{"compound": "tungsten titanium silicide (WTi3Si4)", "space_group": "Pmm2", "system": "+1% biaxial strain in the (010) plane", "method": "PW91", "density of states within about 0.2 eV of the Fermi energy [states/eV per atom]": 0.514}
{"compound": "Mg3PSb", "space_group": "P3m1", "method": "DFT-PBEsol", "V/N [Å3/atom]": 22.5}
{"compound": "Mg2HfSiO6", "space_group": "R3", "method": "LDA (VWN)", "calculated band gap E_g [eV]": 4.71}
{"compound": "intermetallic Mg2LaPt9", "space_group": "R-3m", "method": "DFT-PBE", "calculated band gap E_g [eV]": 0.00}
{"compound": "hafnium zirconium tungsten bromide (HfZr2WBr12)", "space_group": "R-3m", "method": "PET-MAD-S 1.6 (machine-learned potential)", "lowest optical-branch frequency at the BZ center (negative for an imaginary mode) [cm^-1]": -44.85}
{"compound": "3R delafossite CuYO2", "method": "optB88-vdW", "V/N [Å3/atom]": 15.6}
{"compound": "Al4Sb3As", "space_group": "Amm2", "system": "+1.6% biaxial strain in the (001) plane, other dimensions held", "method": "DFT-HSE06", "calculated E_g (direct) [eV]": 0.865}
{"compound": "sodium yttrium zirconium oxide (NaYZr2O6)", "space_group": "Fm-3m", "method": "mBJ", "remark": "doubtful", "hole effective mass m_h* harmonically averaged over directions [m_e]": 1.562}